At the PBEsol level, Mg2MoPt3 (P4/mmm) shows a wavenumber of the lowest-lying optical phonon at the Brillouin zone centre (negative if imaginary) of 58.42 cm⁻¹.
According to HISS, rhombohedral CuNiSn4 (R-3m) has a wavenumber of the lowest-lying optical phonon at the Brillouin zone centre (negative if imaginary) of 67.23 cm⁻¹.